Computed values

We ran r2SCAN on Na4PaF10 (space group No. 83) and found that its nearest-neighbour spacing d(F–F) is 2.00 Å, its nearest-neighbour Pa–F distance is 2.20 Å and its nearest-neighbour Na–F distance is 2.30 Å.
When Li3Sc3USe8 (space group R-3m) is calculated with r2SCAN, the number of 3d electrons per scandium atom in filled states is 1.6, the number of 6d electrons per uranium atom in filled states is 2.5, the number of 5f electrons per uranium atom in filled states is 2.9, the normalized first moment of the occupied U 5f projected density of states about the VBM is -1.05 eV, the number of 4p electrons per selenium atom in filled states is 4.8 and the normalized first moment of the occupied Se 4p projected density of states about the VBM is -3.08 eV.
We ran r2SCAN+rVV10 on C11H7Cl3N2O (space group No. 2) and found that its conduction-band effective mass at 23° from [101] is 2.9 m₀, its conduction-band effective mass at 22° from [10−1] is 5.8 m₀ and its electron effective mass at 7° from the normal to the ac plane is 21 m₀.
We ran r2SCAN on Au2CuGe (space group No. 123) and found that its nearest-neighbour spacing d(Au–Au) is 2.72 Å, its nearest-neighbour Au–Cu distance is 2.76 Å and its nearest-neighbour Au–Ge distance is 2.81 Å.
When Pb4CmF11 (space group R3m) is calculated with HSE06, the calculated direct gap Eg^dir is 5.91 eV and the calculated Eg^SOC is 4.66 eV.
We ran HSE06 on KNaCuP (space group P21/m) and found that its calculated direct gap Eg^dir is 1.98 eV and its calculated Eg^SOC is 1.49 eV.
When La2IrPt (space group No. 38) is calculated with r2SCAN, the electronic density of states at the Fermi level N(EF) is 0.49 per eV per atom.
We ran r2SCAN on Fe3Pd4Cu (space group No. 139) and found that its interband part of Im ε(ω) at a photon energy of 3 eV is 14 and its interband part of Im ε(ω) at a photon energy of 5 eV is 5.7.
When CdGa2SeS3 (space group P1) is calculated with r2SCAN, the hole effective mass at 19° from the c axis is 0.50 m₀, the hole effective mass mh* at 15° from [010] is 1.7 m₀ and the mh* (19° from a*) is 5.5 m₀.
When AgGa11Sn (space group No. 12) is calculated with r2SCAN, the CIE 1976 lightness is 95, the CIE a* is 0.00, the b* coordinate in CIELAB colour space is 0.00 and the C* (CIELAB color) is 0.00.
When Ga5As2PS3 (space group No. 25) is calculated with r2SCAN, the normalized first moment of the occupied As 4p projected density of states about the VBM is -2.87 eV, the number of 3p electrons per phosphorus atom in filled states is 3.7, the normalized first moment of the occupied P 3p projected density of states about the VBM is -3.25 eV, the number of 3p electrons per sulfur atom in filled states is 4.6 and the normalized first moment of the occupied S 3p projected density of states about the VBM is -2.83 eV.
We ran r2SCAN+U+rVV10 shifted to the HSE06 gap on CsRbCo2Br8 (space group No. 2) and found that its static index of refraction (electronic only) is 1.95, its optical dielectric constant is 3.80, its n at 589 nm is 2.35, its birefringence Δn at long wavelengths is 0.052, its birefringence at 589 nm is 0.208 and its direct absorption onset at α = 1 μm⁻¹ is 2.22 eV.
We ran r2SCAN on Ni5SbAs (space group No. 123) and found that its unscreened intraband plasma energy is 4.38 eV, its minimum Drude plasma frequency over polarization directions is 4.18 eV, its energy of the lowest plasmon mode is 17.57 eV, its −ε1/ε2 at 633 nm is 0.12, its fraction of incident sunlight absorbed by an opaque specimen is 42 % and its fraction of daylight transmitted by a 10-nm-thick film is 30 %.
When Mn(BF4)2 (space group No. 12) is calculated with r2SCAN+U+rVV10, the bandgap pressure coefficient αP is 93.3 meV/GPa, the calculated volumetric deformation potential of the energy gap is -1.46 eV, the calculated dE_g^dir/d ln V is -1.63 eV, the normalized volume derivative of the magnetic moment, (V/M)(dM/dV) is 0.00 and the bulk modulus under hydrostatic loading is 15.7 GPa.
When CsPdH2 (space group No. 63) is calculated with r2SCAN, the elastic constant C11 is 32.7 GPa, the elastic constant C12 is 14.5 GPa, the elastic constant C13 is 3.4 GPa, the elastic constant C22 is 25.1 GPa, the elastic constant C23 is 7.2 GPa and the elastic constant C33 is 101 GPa.
When NiSbTe (space group No. 14) is calculated with r2SCAN, the formation enthalpy is -0.21 eV atom⁻¹.